formula, theory, result
magnesium germanium nitride (010) [Pna2₁]/silver chloride (110) [Fm-3m] interface, r2SCAN+rVV10 with HSE06 band edges, valence offset (film less substrate) -0.214 eV; conduction offset (film less substrate) 1.59 eV
1L-phosphorene on a 1T-TaS₂ electrode, r2SCAN+rVV10, unrelaxed work of separation 0.307 J/m²; spacing 3.32 Å; work function of the contact 5.19 eV; change of vacuum level on adding the sheet -0.0829 eV
iridium (111) on orthorhombic perovskite-type lanthanum indate (001), r2SCAN+rVV10 with HSE06 band edges, electron barrier 1.98 eV
monolayer gallium(II) sulfide stacked on monolayer molybdenum disulfide, r2SCAN+rVV10, binding energy 15.0 meV/Å²; spacing 3.42 Å; interface dipole -0.0615 eV